Formula; System; Theory; Remark; C_Q (e²qQ/h) of ¹⁷O [MHz]
a-InGaZnO₄ model prepared by cooling at 270 K/ps; "O atom (bonded to 1 Ga and 3 Zn; to 1 Ga and 2 Zn without the defect; 2.74 Å from the defect) at interstitial H (charge -1; as H on metal; nearest metals Zn at 1.6 Å, Zn at 1.8 Å, In at 2.7 Å, Zn at 3.2 Å and Zn at 3.6 Å)"; HSE06 on r2SCAN geometries; "such values missed their lab check; a learned potential made the glass; the structure isn't a minimum in HSE06; usually not the lowest form at this charge"; -4.06